With PBEsol, we obtain for Hf6NiSb2 (space group P-62m) (+1% biaxial strain in the (0001) plane, other dimensions held) a mean distance to the closest neighbouring atom of 2.786 Å, a shortest Ni–neighbor distance in the first coordination shell of 2.571 Å and a maximum first-shell bond length around nickel of 2.571 Å.

Calculations on InGaZnO4 (space group R3m) (-4.5% uniaxial strain along [0001], other dimensions held) with PBEsol yield an applied uniaxial stress (σ > 0 for tension) of -12.82 GPa.

Calculations on In2SSe2 (space group P3m1) (at 3 GPa) with PBE+D4 yield a calculated E_gap of 0.00 eV.

Calculations on MgHgH3F (space group Amm2) with PBE+D3(BJ) yield a ΔH_f of -0.53 eV atom⁻¹.

With r2SCAN, we obtain for Nb2BAs (space group P6_3/mmc) a density of 7.570 g/cm³, a mean distance to the closest neighbouring atom of 2.386 Å, a lattice parameter a of 3.384 Å, a lattice constant c of 12.01 Å and an average distance from the B site to its 6 nearest neighbors of 2.296 Å.

With PBEsol, we obtain for K2AgBr3 (space group P-3m1) a density of 3.920 g/cm³, a mean distance to the closest neighbouring atom of 3.063 Å, a lattice parameter a of 4.399 Å, a lattice constant c of 10.76 Å and an average distance from the Br site to its 6 nearest neighbors of 3.118 Å.

Calculations on γ-Si3N4 (space group Fd-3m) with HSE03 yield a calculated direct gap E_g,dir of 4.519 eV. In experiments on Si3N4 (Fd-3m), the band gap is 4.8 eV (c (cubic)).

Calculations on ordered HfSn0.5Si0.5O4 (space group I-4m2) (-2% biaxial strain in the (100) plane) with HSE06@PBE yield a calculated direct gap E_g,dir of 5.396 eV.

With LDA, we obtain for HfZrMoN3 (space group P3m1) (-1.2% biaxial strain in the (0001) plane) an ε_zz (z normal to the (0001) plane) of 0.863 %.

Calculations on Cr2Ir3Cu3 (space group P-4m2) (at 15 GPa) with MACE-MPA-0 (machine-learned potential) yield a volume per atom of 12.4 A^3/atom.

Calculations on AgPt3Au2 (space group C2) (+1.6% biaxial strain in the (001) plane) with r2SCAN yield a lattice parameter a of 5.001 Å, a lattice constant b of 8.702 Å, a lattice constant c of 4.813 Å, a density of 18.23 g/cm³, a mean distance to the closest neighbouring atom of 2.792 Å and a shortest Ag–neighbor distance in the first coordination shell of 2.817 Å.

With MEAM (force field), we obtain for MgAl (space group P2/m) (+0.5% uniaxial strain along [001]) a volume per atom of 19.9 A^3/atom.